Calculated properties

At the r²SCAN+rVV10 level, the etch step (*N)SiF3 + CH3F(g) → *N(CH3) + SiF4(g) (CH3F breaking the last Si-N back bond; once the site has reacted with 2 HF) on amorphous Si3N4 with 4.3 F and 4.3 NH per nm² (at the Si that starts bonded to F at 1.57, F at 1.58, F at 1.58 and N at 1.67 Å, whose 1.67 Å bond breaks, 1.16 nm² cell) (remark: not checked against measurements; one patch of a glass that a learned potential made; one site of one small amorphous model; the surface is metastable, as it has a lower form) shows an E_ads of the reactant (negative if bound) of -0.44 eV.
At the r²SCAN on r²SCAN+rVV10 geometries level, 2H-WSe2 (space group P63/mmc) doped with 2.0×10²¹ cm⁻³ bromine occupying 6.25% of the selenium sites (non-SOC calculation, bulk layered phase, ordered array of charge-neutral dopants, undoped lattice constants from r2SCAN+rVV10) (remark: not checked against measurements; the sampled k-points may miss some valleys) shows an EF − EC (undoped host with the same number of electrons in jellium) of 0.291 eV.
At the HSE06 hybrid DFT level, the complex formed by a Ga atom occupying a Si lattice site and Cu in an interstitial position in alpha-quartz SiO2 (space group P3_221) (charge +1, spin 1/2, about C1 symmetry, nucleus: O with 2 Si at 1.63 to 1.64 Å, 2.67 Å from the atom with the most spin) shows a ¹⁷O isotropic hyperfine coupling constant of -9.33 MHz, a ¹⁷O anisotropic HFCC A_aniso (A∥ = A_iso + 2A_aniso) of -2.29 MHz, an oxygen-17 quadrupole coupling constant (QCC) of -5.00 MHz, an EFG asymmetry parameter η of 0.63, a Voronoi spin population of the atom of 0.011 electrons and a s contribution to the site's PAW-sphere spin magnetisation of 0.001 electrons.
According to harmonic transition-state theory on optB88-vdW//rev-vdW-DF2, the surface reaction Mo(C6H6)(CO)3* → Mo(cyclo[CCHCHCHCHCH])(CO)3* + H* on Mo(110) with a preadsorbed CO coverage of 9.1 per nm² (periodic surface cell of 1.75 square nanometres) (remark: the same calculation in rev-vdW-DF2 missed its lab check on clean surfaces' barriers; the barrier may be too high, as the path starts above the reactants' lowest state; any barrier to entering the layer is left out; may be too fast, as any rise to the separated fragments isn't counted) has a log10 of the unblocked reaction probability per gas-surface encounter at 300 °C (no blocking by the layer) of 0.0.
According to r²SCAN with semicore states, a Zn atom (bonded to 4 O at 1.90 to 2.12 Å) in amorphous In-Ga-Zn oxide (In:Ga:Zn = 5:1:6) (defect-free, quenched sample 6) (remark: such values missed their lab check; a learned potential made the glass) has a zinc-67 quadrupolar coupling C_Q of 28.7 MHz.
According to r²SCAN+rVV10, initially bare rutile SnO2(110), after adsorbing 9.3 H per nm² (1.29 nm² cell) (remark: a rebuilt layer, which a real surface needn't reach; sensitive to the slab's thickness) has a mean QTAIM (Bader) atomic charge of added H bonded to 1 O of 0.60 e and a d_H-O (avg.), added H bound to 1 O of 0.974 angstrom.
At the r2SCAN meta-GGA level, HfO2 in the orthorhombic Pbcn structure with 3.12% Ba and 6.25% Nb substitution on the cation sublattice (stress-free, Hf29Nb2BaO64 SQS supercell, one configuration) (remark: not checked against measurements) shows a shortest axis of the pseudocubic unit cell of 4.920 angstrom, an intermediate pseudo-cubic cell parameter of 5.227 angstrom and a longest pseudocubic lattice constant of 5.743 angstrom.
At the DD-r²SCAN level, Mg on Si's site next to Si on C's site in 4H-SiC (space group P63mc) (on the quasi-cubic site of C and the quasi-cubic site of Si, net spin 1 μB at charge +3 and 2 μB at charge +2) (remark: it has rearranged away from the named sites; one charge is never the lowest (negative U); such values missed their lab check) shows a vertical photoluminescence energy for electron capture at charge +3 of 1.44 eV, an optical ionization energy (vertical) for electron detrapping from charge +2 of 2.67 eV, a vertical emission energy for radiative capture of a hole by the defect in charge state +2 of 0.83 eV and a vertical optical ionization energy, hole to the valence band, initial charge state +3 of 2.06 eV.
According to DD-RSH-CAM, an Ag atom occupying a Hf lattice site in hafnium zirconium oxide (HfZrO4) (space group P2_1) (ordered alloy) has a dNN(Ag–O) at q = -2 of 2.08 angstrom, a displacement of Ag from the lattice site in charge state -2 of 0.17 angstrom, a dNN(Ag–O) at q = -3 of 2.20 angstrom and a displacement of Ag from the lattice site in charge state -3 of 0.10 angstrom.
According to RPBE at r²SCAN's lattice, the complex formed by a Ti vacancy and H in an interstitial position in tetragonal TiSrO3 (space group I4/mcm) (charge state -3, C1 symmetry, close to Cs) (remark: the perfect host has unstable modes in r2SCAN) has a hydrogen–oxygen bond distance in the defect center of 0.977 angstrom and a d(H···O) from the defect H to the closest acceptor it faces of 2.118 angstrom.
At the level of a mean-field microkinetic model on r²SCAN+rVV10//rev-vdW-DF2 (worse than guessing on published processes), thermal ALD of TiSi with TiCl4 precursor followed by SiH3CH3 co-reactant on TiSi(210) (Si termination, cell with b < c < a) (doses: 10 Pa for 2 s then 100 Pa for 10 s, with 5 s purges) (remark: this model missed its lab check; saturation is unsure, as dense layers rebuild the surface; no growth of TiSi, with solid C favoured; that may be false, as this functional puts deposition too far uphill) shows a net Si gain per ALD cycle at a substrate temperature of 200 °C of 0.00 atoms/nm², a net Ti gain per ALD cycle at a substrate temperature of 200 °C of 0.00 atoms/nm², a net Si gain per ALD cycle at a substrate temperature of 300 °C of 0.00 atoms/nm², a net Ti gain per ALD cycle at a substrate temperature of 300 °C of 0.00 atoms/nm², a net Si gain per ALD cycle at a substrate temperature of 400 °C of 0.00 atoms/nm² and a net Ti gain per ALD cycle at a substrate temperature of 400 °C of 0.00 atoms/nm².
According to ωB97M-V/C-PCM//B3LYP-D4, the wet-etch step in which aqueous OH⁻ breaks the Si-H bond of the silicon model cluster Si(SiH3)3-H (6 additional explicit water molecules, 1 M etchant, associative mechanism) (remark: this method missed its lab check; the change with temperature is unreliable) has a log10 of the reaction rate per bond in 1/s from the Eyring equation at 80 °C with 1 M etchant of -0.1.
At the DFT-LDA level, polar orthorhombic Hf0.5Zr0.5O2 (space group Pca2_1) with 12.5% of the cations replaced by La and 6.25% of the anions replaced by F (stress-free, Hf14Zr14La4O60F4 SQS supercell, one configuration) (remark: not checked against measurements) shows an orientationally averaged ε∞ of 5.11.
According to LC-ωPBE-D3(BJ)/SMD//B3LYP-D4, the reaction of the SiCN model cluster Si(CH3)(OH)2-NHSiH3 with two molecules of HF in water that breaks the Si–N bond (with 3 extra water molecules treated explicitly, 1 mol L⁻¹ preassembled etchant, via an associative pathway) (remark: this method missed its lab check) has a complexation free energy at 25 °C (reactant complex minus separated reactants) of 18.6 kJ mol⁻¹, a G(TS1) − G(separated reactants) for Si–F formation at 25 °C of 40.8 kJ mol⁻¹, a Gibbs free energy of the intermediate (adduct) relative to the separated reactants at 25 °C of 3.6 kJ mol⁻¹, a G_rel(TS2) at 25 °C (Si–N bond rupture, isolated reactants = 0) of 11.9 kJ mol⁻¹ and a G(product complex) − G(separated reactants) at 25 °C of -41.2 kJ mol⁻¹.
According to HSE06 (relaxed in HSE06) + transition-state theory with r²SCAN prefactors, the H_O centre in a-In2O3 computed in 150-atom cells (average over sites) (remark: a learned potential made the glass; not checked against measurements; only 5 of 12 sites gave a value; in r2SCAN it would probably ionise first at some sites) has a lg(k/s⁻¹) at 100 °C of the lowest-barrier reaction turning metal-bound H into hydroxyl, q = +1 of 0.0, a lg(k/s⁻¹) at 250 °C of the lowest-barrier reaction turning metal-bound H into hydroxyl, q = +1 of 3.8 and a lg(k/s⁻¹) at 400 °C of the lowest-barrier reaction turning metal-bound H into hydroxyl, q = +1 of 6.0.
According to G0W0@ωB97X-D3(BJ)//ωB97X-D3(BJ), gaseous SiH2(PMe3) (name: dihydrido(trimethylphosphine)silicon) has an ionization energy of occupied level 7, counted from the highest, degenerate levels grouped of 15.1 eV, an ionization energy of occupied level 8, counted from the highest, degenerate levels grouped of 15.6 eV, an ionization energy of occupied level 9, counted from the highest, degenerate levels grouped of 16.3 eV and an ionization energy of occupied level 10, counted from the highest, degenerate levels grouped of 18.8 eV.
At the r²SCAN on r²SCAN+rVV10 geometries level, a B atom (bonded to 3 F, and to O of the surface) of intact adsorbed BF3 on Si0.5Ge0.5(100) passivated with OH on the Si end and H on the Ge end of every dimer, switching sides from one dimer to the next in the row (coverage = 0.82/nm2) (remark: one random arrangement of the alloy) shows a Bader effective charge of boron in the ground state of 2.46 e, a q_Bader(B) with the core hole (hole charge included) of 2.33 e and a number of electrons gained by the adsorbate on core-hole formation from Bader analysis, which overestimates the charge transfer of 0.41.
According to transition-state theory on PBEsol with r²SCAN+rVV10's prefactor, a single Ni adatom on Pt(111) with both in-plane lattice constants reduced by 1.5% (remark: not checked against measurements) has a site-to-site jump frequency per path along the easiest direction at 25 °C of 2.4e+08 s⁻¹, a site-to-site jump frequency per path along the easiest direction at 100 °C of 1.6e+09 s⁻¹, a site-to-site jump frequency per path along the easiest direction at 250 °C of 1.4e+10 s⁻¹ and a site-to-site jump frequency per path along the easiest direction at 400 °C of 4.6e+10 s⁻¹.
At the ωB97M-V//r²SCAN+rVV10 level, the ligand transfer F* + SnCl4 → Cl* + SnFCl3, which hands Cl to a top Al atom (originally bonded to 2 O and 2 F) on surface-fluorinated α-Al2O3(0001), 10.2 F nm⁻² (in-plane supercell area: 1.37 nm2) (remark: r2SCAN+rVV10 missed its lab check on barriers; a higher saddle may lie on the way; no saddle was found; the barrier from the intact adsorbed state is unknown; the starting site has a lower form) shows an overall activation energy with desorption included, taken as the largest climb from any state to a later one of 1.18 eV.
At the rev-vdW-DF2 level, CH3CH2O on Ru(0001) precovered with C5HF6O2 (hfac) at 1.3 per nm² (1.59 nm² cell, hfac: hexafluoroacetylacetonate) (remark: this method missed its lab check on clean surfaces) shows a formation energy relative to CH4(g), H2O(g) and H2(g) of 0.48 eV.
According to ωB97M-V//ωB97X-D3(BJ), the product complex of the gas-phase protolysis Rh(C2H4)2(acac) + N2H4 → Rh(NH2NH)(C2H4)2 + Hacac (singlet; Hacac: acetylacetone (enol), acac: acetylacetonate) (remark: not checked against measurements) has a relative enthalpy ΔH at 298 K (isolated reactants taken as zero) of 57.8 kJ mol⁻¹.
According to r²SCAN+rVV10 on rescaled r²SCAN geometries, H trapped at a vacancy of Ti in Ti5Si3 (space group P63/mcm) (the lowest of the inequivalent Ti sites, H next to 5 Ti) (remark: not checked against measurements; includes the vacancy's move to another kind of site; a site further from the vacancy may bind it more) has an interstitial H–vacancy binding energy without zero-point correction (positive = attractive) of -0.48 eV and a vacancy trap binding energy for the hydrogen interstitial (attraction positive, r2SCAN ZPVE included) of -0.50 eV.
At the r2SCAN meta-GGA level, (Sr, Si) co-doped layered hexagonal AlN with 8.33% Sr and 8.33% Si on the cation sites, layers held flat (stress-free, Al40Sr4Si4N48 SQS supercell, one configuration) (remark: not checked against measurements) shows a relative energy with respect to the wurtzite phase of 328.5 meV per formula unit.
At the r²SCAN ΔSCF on HSE06 geometries level, a Ga atom (bonded to 4 N at 1.92 to 2.10 Å; 4.6 Å from the defect's centre; 1.5 Å into the GaN from the interface at the Ga face (0001) of GaN) at a Ga vacancy (charge -3; 6.1 Å into the GaN from the interface at the Ga face (0001) of GaN) in a stack of Al2O3 on GaN(0001) (remark: atoms' shifts narrowly missed their lab check; one small model of the interface; the glass has partly ordered) shows a Ga 2p XPS chemical shift relative to the average binding energy inside defect-free GaN of -0.76 eV.
At the r2SCAN meta-GGA level, a Ga atom (bonded to 4 O; 3.38 Å from the defect) at interstitial H (charge +1; as a hydroxyl; nearest metals In at 2.4 Å, In at 2.4 Å, In at 3.0 Å, Ga at 3.1 Å and Ga at 3.1 Å) in amorphous In-Ga mixed oxide with a molar In-to-Ga ratio of 2:1 (remark: such values missed their lab check; a learned potential made the glass) shows a ⁷¹Ga quadrupolar coupling constant C_Q of 15.4 MHz and an EFG asymmetry parameter η of 0.54.
According to r²SCAN molecular dynamics, the recoil ejection of F from the surface of rearranged form of fluorinated wurtzite ZnO(10-10), with F (single recoil event of 7.238 eV, F knocked outward at 0° to the surface normal, starting 1.93 Å below the highest atom, 3 F-Zn bonds to the substrate, 1.34 nm² supercell at 0 K) has an E⊥(F) at t = 64.09 fs of 1.00 eV and an E⊥(F) at t = 81.53 fs of 0.77 eV.
According to ωB97X-D3(BJ), the gas-phase ligand exchange Al(C2H5)(CH3)2 + Zn(C2H5)2 → Al(C2H5)2(CH3) + Zn(C2H5)(CH3) has a r(Al–C) for the bond formed in the first product of 1.96 angstrom, a Mayer bond order (MBO) of the newly formed Al–C bond in the first product of 1.02, a Hirshfeld charge of Al in the first product of 0.58 e, a Zn-C distance (new bond, second product) of 1.94 angstrom, a Zn-C Mayer BO (bond formed, product 2) of 1.01 and a Hirshfeld partial charge q(Zn) in the second product of 0.48 e.
According to G0W0@ωB97X-D3(BJ)//ωB97X-D3(BJ), gaseous POI2 (name: diiodooxophosphorus) (remark: not checked against measurements) has an ionization energy of occupied level 19, counted from the highest, degenerate levels grouped of 31.0 eV.
At the rev-vdW-DF2//r²SCAN+rVV10 level, the ligand transfer F* + AlH(CH3)2 → H* + AlF(CH3)2, which hands H to a top La atom (originally bonded to 9 F) on LaF3(0001) (in-plane supercell area: 1.33 nm2) (remark: r2SCAN+rVV10 missed its lab check on barriers; a higher saddle may lie on the way; a lower path may exist; other bonds change too; the barrier may be largely the molecule's release from another site; the saddle may be that of another motion) shows an E(TS) − E(adsorbed state) of 0.91 eV, an ETS relative to the separated reactants of -0.62 eV, a reverse activation energy from the adsorbed products of 0.35 eV and an overall activation energy with desorption included, taken as the largest climb from any state to a later one of 2.02 eV.
At the r2SCAN meta-GGA level, Al3Sc (space group Pm-3m) (L12 structure, in biaxial tension in (111), equal strains in the plane, free along its normal) shows an energy relative to the unstrained crystal at 0.8% in-plane biaxial strain of 1.5 meV/atom, an energy relative to the unstrained crystal at 2% in-plane biaxial strain of 9.2 meV/atom, an energy relative to the unstrained crystal at 4% in-plane biaxial strain of 34.0 meV/atom, an energy relative to the unstrained crystal at 6% in-plane biaxial strain of 70.6 meV/atom, an energy relative to the unstrained crystal at 8% in-plane biaxial strain of 116.9 meV/atom and an energy relative to the unstrained crystal at 10% in-plane biaxial strain of 170.3 meV/atom.
According to rev-vdW-DF2, the band of the W-O stretch of O bonded to Hf and three W (mixed with the Hf-O stretch of O bonded to Hf and three W; Hf-O stretch of O bonded to Hf and two W; the highest in wavenumber of 3 such; one mode per cell) at the reacting site after the step HfCl4 → HfCl3* + Cl* on W(110), with half a layer of O in threefold hollows (2×1) (1.1 nm² cell) (remark: the product may have lower forms) has a d_avg of the bonds involved in the stretching mode of 2.124 angstrom.
According to r²SCAN on HSE06 geometries, the complex formed by a Sc atom occupying a Ga lattice site and a Ga vacancy in wurtzite GaN (charge -1, spin 1, about Cs symmetry, nucleus: Ga with 4 N at 1.92 to 1.96 Å, 1.92 Å from the atom with the most spin, mean of 2 alike) has a CQ(⁶⁹Ga) of 12.8 MHz and a Voronoi spin population of the atom of -0.007 electrons.